## Bi2MnAlO6 (space group P4/mmm, tetragonal), at 8 GPa
PBEsol results
magnetic moment: 0.34 μB/atom